Computed values

amorphous Si3N4 film surface with NH2 and NH site densities of 4.3 and 4.3 nm⁻², respectively, reaction [C6H4N3]* + Mo(CO)6 → [C6H4N3]Mo(CO)5* + CO at a full inhibitor layer of benzotriazole (bound by benzotriazole + NH2* → C6H4N3* + NH3; 3.4 per nm²), less one molecule per cell,, surface cell area 1.16 nm² / ωB97M-V//r2SCAN+rVV10 (remark: not checked against measurements; its edge-sharing tetrahedra may be unusually reactive; one patch of a glass that a learned potential made; the slab has a lower form) / energy of the adsorbed products relative to the separated reactants: 0.14 eV
one vanadium atom on free-standing monolayer 1H-WS2 with one tungsten vacancy / HSE06+rVV10 on r2SCAN+rVV10 geometries (remark: not checked against measurements; leaving the opening costs more) / E_b for penetration through the sheet, from the most stable site: 5.99 eV
dissociative electron capture by gaseous HfOI2 to give HfOI + I⁻ / CCSD(T)//ωB97X-D3(BJ) (remark: not checked against measurements) / thermochemical threshold at 0 K: 0.63 eV
reaction [MnCl(H2O)5]²⁺ ⇌ [MnCl(OH)(H2O)4]⁺ + H⁺ in aqueous solution / PBE0-D3(BJ)/SMD//B3LYP-D4 with 12 explicit outer waters (remark: the same calculation in ωB97M-V/SMD missed its lab check; the method's mean absolute error on like measurements is 2.2 log units) / pK_a at 25 °C: -0.4
dissociative electron capture by gaseous WO2Cl to give WOCl + O⁻ / PBE0-D3(BJ)//ωB97X-D3(BJ) (remark: not checked against measurements) / thermochemical threshold at 0 K: 5.56 eV
S substituting for Sc at the coincidence interface of Al3Sc(111) with two sheets of graphene, a single solute atom per 0.87 nm², 3:16 in-plane cell ratio, misoriented by 30°, graphene strained 1.8%/1.8% / r2SCAN+rVV10 (remark: not checked against measurements; an idealized interface, with no sites tried inside the graphene) / free-surface segregation energy from a substitutional site in bulk Al3Sc (negative if bound), solute on the Al3Sc fracture surface: -2.14 eV
amorphous oxide with a metal composition of In:Ga:Zn = 2:2:1, Zn atom (bonded to 5 O at 1.89 to 2.37 Å), non-defective cell, melt-quench realization 7 / r2SCAN with semicore states (remark: such values missed their lab check; a learned potential made the glass; the sign means little, as η is near 1) / ⁶⁷Zn quadrupole coupling constant (C_Q): -26.7 MHz
dissociation of MoH4 into MoH3 and H in the gas phase / B2GP-PLYP-D3(BJ)//ωB97X-D3(BJ) (remark: not checked against measurements) / bond dissociation energy at 0 K: 2.40 eV
reaction TaH2(Cp)* → TaH2* + (Cp)* on N-terminated ε-TaN(10-11) / harmonic transition-state theory on r2SCAN+rVV10//rev-vdW-DF2 (remark: the same calculation in rev-vdW-DF2 missed its lab check on barriers; a much lower path may exist; DFT didn't follow the whole path) / log₁₀ of the forward rate constant k_f (s⁻¹) at 200 °C: -4.6 / log₁₀ of the forward rate constant k_f (s⁻¹) at 300 °C: -1.5 / log₁₀ of the forward rate constant k_f (s⁻¹) at 400 °C: 0.7 / log10 of the reverse rate constant in s⁻¹ at 300 °C, per site at unit coverages: 7.0
otherwise H-covered Si(001)-2×1 with rebonded SB steps, reaction SiH3* + H* → SiH2* + H2(g) (elimination from an adsorbed fragment; the group's H leaves with the other site's H) at two neighbouring rebonded atoms at a step's foot (Si-SiH3 and Si-H), 4.73 nm² cell / r2SCAN+rVV10 / transition-state interatomic distance of the H–H bond made in the reaction: 0.97 Å / R(Si-H) in the transition-state geometry, shorter of the two bonds broken: 1.72 Å / R(Si-H) in the transition-state geometry, longer of the two bonds broken: 2.10 Å / minimum possible magnitude of the imaginary frequency at the saddle point: 1222 cm-1
isolated Na atom on substrate-free 1H-MoS2 single layer with a through-thickness S divacancy, one S atom missing from each face at the same lateral site / HSE06+rVV10 on r2SCAN+rVV10 geometries (remark: not checked against measurements) / energy barrier for passing through the monolayer from the landing site: 5.97 eV
clean Ge(001)-2×1, reaction BH3(g) → BH2* + H* (dissociative adsorption; BH2 goes to the Sn atom and H to the Ge atom) at the two atoms of one dimer (bare Ge and bare Sn), 2.56 nm² cell / rev-vdW-DF2//r2SCAN+rVV10 (remark: not checked against measurements; the adsorbed state is at another site) / ΔE_ads before reaction (negative if bound): -1.18 eV
O_i in a melt-quenched a-InGaZnO4 model, dT/dt = -3 K/ps during the quench, at a site where it rests at charge 0 as a peroxide ion, with O bonded to Ga at 2.06 Å, In at 2.37 Å, In at 2.44 Å, and O bonded to Ga at 1.86 Å, In at 2.44 Å, Fermi level at the conduction band minimum, against ½O2 / DD-PBE0 (remark: a learned potential made the glass; not checked against measurements, and a related check on crystals missed; a single hole may be bound too weakly; one site in one model) / E_form, charge state -1: -0.05 eV
bare Mo(110) versus amorphous Si3N4 with 4.3 NH2 and 4.3 NH per nm², initial uptake of MoCl5 after the inhibitor benzenethiol (100 Pa; a full layer wherever it stays), 10 Pa precursor partial pressure / transition-state theory on rev-vdW-DF2//r2SCAN+rVV10 (no better than guessing on published processes) (remark: this method missed its lab check on sticking probabilities; first steps on ideal surfaces, not a film's selectivity; one patch of a glass that a learned potential made; the limits are for a further step that takes 1 s or no time; the slab has a lower form; this approach missed its lab check on selectivity; uptake on Mo(110) may be too high; uptake on Si3N4 may be too high) / lower limit of log10 of the uptake-rate ratio Mo(110)/Si3N4 at 550 °C: 11.3 / upper end of the range of log10(rate on Mo(110) / rate on Si3N4) for uptake at 550 °C: 18.8
isolated neutral Se–Hf atom pair, lowest electronic state found, relative to the separated-atom limit / scalar-relativistic Hartree-Fock (remark: not checked against measurements) / interaction energy at a separation of 0.35 Å: 8427.0 eV / interaction energy at a separation of 0.4 Å: 5715.4 eV / interaction energy at a separation of 0.45 Å: 4017.4 eV / interaction energy at a separation of 0.5 Å: 2893.6 eV / interaction energy at a separation of 0.6 Å: 1530.0 eV / interaction energy at a separation of 0.7 Å: 843.8 eV
gaseous Si(NMe2)2, name: bis(dimethylamido)silicon / B2GP-PLYP-D3(BJ)//ωB97X-D3(BJ) (remark: not checked against measurements) / ionisation energy (vertical): 7.69 eV / IE_ad: 7.38 eV